Computed values

YAl3N4 (C2/m), cadmium incorporated on the aluminum sublattice (Cd(Al)) (6-fold site), 1/12 substitution / r2SCAN+rVV10 (remark: doubtful: it includes the strain energy of another functional's geometry) / substitution energy: 4.82 eV